mBEEF gives CdI3 [C2] (+1.6% biaxial strain in the (100) plane) (remark: doubtful) an average electron effective mass of 1.60 m0. GGA-PBEsol gives Sr3RuFe2Se9 [P-3m1] (remark: doubtful) a volume of 22.9 Å³ per atom.